Calculated properties

beta-Si3N4 (0001) surface, 6.0 NH2/nm² + 6.0 NH/nm², reaction N-H* + Si2Cl6 → N-SiCl3* + SiHCl3 (first ligand exchange; SiCl3 = trichlorosilyl), 1.50 nm² surface cell by r2SCAN+rVV10 (remark: this method missed its lab check on barriers; a higher saddle may lie on the way) => transition-state energy (relative to the separated reactants) 0.42 eV, reverse barrier (from the adsorbed products) 2.14 eV
amorphous SiO2 with 4.1 OH/nm², reaction O-H* + Hf(NEtMe)4 → O-Hf(NEtMe)3* + HNEtMe (Hf(NEtMe)4 = tetrakis(ethylmethylamido)hafnium) at a full inhibitor layer of acetic acid (bound by AcOH + OH* → C2H3O2* + H2O; 3.4 per nm²), 1.45 nm² supercell by r2SCAN+rVV10 (remark: not checked against measurements; from a constrained structure, not a true saddle; one patch of a glass that a learned potential made; the slab has a lower form) => transition-state energy (relative to the separated reactants) -0.48 eV, activation barrier (from the adsorbed state) 0.53 eV
clean (110) surface of tungsten, reaction MoOCl4 → MoOCl3* + Cl* at a full inhibitor layer of acetylacetone (enol) (bound by Hacac → C5H7O2* + ½ H2; 2.7 per nm²), less one molecule per cell,, 1.48 nm² supercell by rev-vdW-DF2//r2SCAN+rVV10 (remark: not checked against measurements) => transition-state energy (relative to the separated reactants) -4.39 eV, activation barrier (from the adsorbed state) 1.03 eV
Ru(0001), with a quarter layer of O in hcp hollows (2×2), reaction Ru(EtCp)2 → Ru(EtCp)* + EtCp* (Ru(EtCp)2 = bis(ethylcyclopentadienyl)ruthenium), 1.01 nm² cell by RPBE//r2SCAN+rVV10 (remark: r2SCAN+rVV10 missed its lab check on barriers; a structure isn't fully relaxed; the saddle may be that of another motion) => transition-state energy (relative to the separated reactants) 3.06 eV